Task: estimate the DFT (r2SCAN) result for Ti$_{4}$Mo$_{3}$ (No. 12).
Answer: elastic constant (C11) 237 GPa, elastic constant (C12) 149 GPa, elastic constant (C13) 126 GPa, elastic constant (C22) 222 GPa, elastic constant (C23) 114 GPa and elastic constant (C33) 266 GPa

Q: What does r²SCAN+rVV10 give for C$_{20}$H$_{12}$CuN$_{2}$O$_{4}$ (No. 15)?
A: The volume is 11.0 Å³ per atom.

Task: estimate the DFT (r2SCAN) result for Mg$_{2}$TiPd$_{3}$ (No. 65).
Answer: unscreened plasma energy of free electrons 4.58 eV, least unscreened plasma energy over polarisations 4.28 eV, lowest plasmon 8.89 eV, plasmonic quality −ε1/ε2 at 633 nm 0.22, sunlight absorbed by an opaque piece 39 % and daylight through a 10 nm film 28 %

Q: What does DFT (r2SCAN) give for chalcopyrite CuInSe2 (I-42d)?
A: The interband ε2 (3 eV) is 4.6 and the interband ε2 (5 eV) is 8.8.

Q: What does r²SCAN+rVV10 give for K$_{3}$Ce$_{2}$NpSe$_{6}$ (No. 12)?
A: The energy of formation is -1.96 eV per atom.

Q: What does DFT (r2SCAN) give for D022 hafnium trialuminide?
A: The reflectance (450 nm) is 56 %, the reflectance (550 nm) is 54 %, the reflectance (633 nm) is 48 % and the reflectance (650 nm) is 48 %.

Q: What does hybrid DFT (HSE06) give for lutetium digermanate (No. 2)?
A: The calculated band gap is 5.31 eV.

Task: estimate the r²SCAN+rVV10 result for K$_{2}$Y$_{2}$PuS$_{6}$ (No. 12).
Answer: magnetisation 0.15 T

Q: What does r²SCAN+rVV10 shifted to the HSE06 gap give for KAsSeS (No. 9)?
A: The refractive index at long wavelengths is 2.36, the electronic permittivity is 5.56, the refractive index at 589 nm is 2.66, the birefringence at long wavelengths is 0.295, the birefringence at 589 nm is 0.505 and the onset of direct absorption at 1 per μm is 2.29 eV.

Q: What does DFT (r2SCAN) give for AuAs (P42/mmc)?
A: The resistivity times mean free path along worst axis is 32.8 ×10⁻¹⁶ Ω m².

Task: estimate the r²SCAN+rVV10 shifted to the HSE06 gap result for CsAg2BrCl2 (P21/m).
Answer: onset of direct absorption at 1 per μm 3.39 eV, calculated onset above band gap 0.09 eV, onset of direct absorption at 10 per μm 4.23 eV, direct absorption at 589 nm 0.00 per μm and efficiency of an ideal solar cell 0.5 μm thick by direct absorption 1.8 %

Q: What does r²SCAN+U give for PbMnO(BO3) (Pnma)?
A: The electron mass (along c) is 1.2 m_e, the electron mass (along b) is 1.3 m_e and the electron mass (along a) is 1.4 m_e.

Q: What does hybrid DFT (HSE06) give for cadmium thiochromite thiospinel?
A: The calculated band gap is 1.98 eV.
Experiment gives it an optical gap of 1.57 eV (spinel, optical measurements).

Q: What does DFT (r2SCAN) give for Ca$_{2}$MgPd$_{3}$Ge$_{4}$ (No. 115)?
A: The nearest neighbours (Pd–Ge) is 2.47 Å, the nearest neighbours (Mg–Ge) is 2.64 Å and the nearest neighbours (Ca–Ge) is 3.21 Å.

Q: What does r²SCAN+rVV10 give for NaCaPaS$_{4}$ (No. 74)?
A: The energy of formation is -1.90 eV per atom.

Task: estimate the DFT (r2SCAN) result for EuCo2Si2 (I4/mmm).
Answer: wavelength (dip in reflectance) 420 nm and reflectance (dip in reflectance) 38 %

Q: What does r²SCAN+U give for gillespite-type BaCrSi$_{4}$O$_{10}$?
A: The largest spin moment within a sphere is 3.01 μB and the best other order less best altermagnet is -0.1 meV per magnetic atom.

Task: estimate the DFT (r2SCAN) result for Ti$_{4}$CSb$_{2}$ (No. 55).
Answer: unscreened plasma energy of free electrons 2.81 eV, least unscreened plasma energy over polarisations 2.14 eV, lowest plasmon 17.93 eV, sunlight absorbed by an opaque piece 49 %, daylight through a 10 nm film 28 % and width of hyperbolic range 0.00 eV

Q: What does DFT (r2SCAN) give for Ti$_{4}$ZnAl$_{5}$ (No. 83)?
A: The elastic constant (C11) is 217 GPa, the elastic constant (C12) is 63.9 GPa, the elastic constant (C13) is 80.0 GPa, the elastic constant (C33) is 183 GPa, the elastic constant (C44) is 118 GPa and the elastic constant (C66) is 77.3 GPa.

Q: What does DFT (r2SCAN) give for Y$_{2}$W$_{3}$Si$_{4}$ (No. 14)?
A: The mean Bader basin volume (Y) is 14.0 Å³, the mean Bader basin volume (W) is 17.8 Å³ and the mean Bader basin volume (Si) is 17.2 Å³.

Q: What does r²SCAN+rVV10 give for Cs$_{3}$NbBr$_{7}$ (No. 8)?
A: The electrons per atom (filled shells, Cs 5p) is 6.0, the band centre from the valence band top (filled shells, Cs 5p) is -8.28 eV, the electrons per atom (filled shells, Nb 4d) is 3.6, the electrons per atom (filled shells, Br 4p) is 5.5 and the band centre from the valence band top (filled shells, Br 4p) is -2.83 eV.

Task: estimate the DFT (r2SCAN) result for Y$_{6}$Mg$_{23}$Sn (No. 225).
Answer: states at the Fermi level 0.55 per eV per atom

Q: What does DFT (r2SCAN) give for Mn$_{2}$Fe$_{5}$ (No. 2)?
A: The shear modulus is 59.7 GPa, the Young's modulus is 154 GPa, the Poisson ratio is 0.29, the density is 7.46 g/cm³, the hydrostatic bulk modulus is 121 GPa and the universal anisotropy index is 3.0.

Task: estimate the DFT (r2SCAN) result for Na$_{4}$Np$_{3}$TcN$_{8}$ (No. 166).
Answer: nearest neighbours (Tc–N) 2.18 Å, nearest neighbours (Np–N) 2.21 Å and nearest neighbours (Na–N) 2.60 Å